Computed values

Compound	Symmetry	System	Method	Remark	Isotropic component of the tin-119 hyperfine tensor [MHz]	Anisotropic part (A∥ − a)/2 of the ¹¹⁹Sn hyperfine interaction [MHz]
tetragonal rutile tin dioxide	-	Cd replacing Sn, charge +1, spin 3/2, about C1 symmetry, nucleus: Sn with 6 O at 2.06 to 2.07 Å, 3.92 Å from the atom with the most spin, mean of 2 alike	PBEsol on HSE06 geometries	another electronic state than HSE06's; the isotropic part lacks core polarization	32.8	-1.08
monoclinic hafnium oxide	-	pair made of Sn replacing Hf and Lu replacing Hf, charge 0, spin 1/2, about C1 symmetry, nucleus: Sn with 6 O at 2.00 to 2.13 Å, part of the defect, 2.68 Å from the atom with the most spin	PBEsol on HSE06 geometries	the isotropic part lacks core polarization	85.0	3.32
alpha-quartz silica	-	pair made of Sn replacing Si and As replacing Si, charge 0, spin 1/2, about C1 symmetry, nucleus: Sn with 4 O at 1.90 to 1.93 Å, part of the defect, 3.25 Å from the atom with the most spin	HSE	this charge is never the stable one; the isotropic part lacks core polarization	-30.5	-1.19
wurtzite zinc oxide	P63mc, No. 186	pair made of Sn replacing Zn and Mg replacing Zn, charge +1, spin 1/2, about Cs symmetry, nucleus: Sn with 4 O at 2.02 to 2.03 Å, part of the defect and with the most spin	HSE	probably depends on the cell's size; the isotropic part lacks core polarization	-9440	-0.29
diamond (carbon)	-	pair made of a substitutional Sn atom and a substitutional Mg atom, charge -1, spin 1/2, about C1 symmetry, nucleus: Sn with 6 C at 1.99 to 2.31 Å and 1 Mg at 2.30 Å, part of the defect, 3.47 Å from the atom with the most spin	DD-PBE0 on HSE06 geometries	the isotropic part lacks core polarization	-70.3	-7.71